PBEsol run on HfGe2SiO8 [P3m1] (remark: doubtful) finished: direction-averaged hole mass mh (harmonic mean) = 1.886 m0
r2SCAN run on cubic perovskite barium metastannate, +1% uniaxial strain along [001] (remark: doubtful) finished: direction-averaged hole mass mh (harmonic mean) = 1.037 m0
PBE run on LiAgCO3 [Pm] finished: direction-averaged hole mass mh (harmonic mean) = 1.162 m0
r2SCAN run on AlGaZnO4 [R3m] finished: direction-averaged hole mass mh (harmonic mean) = 1.307 m0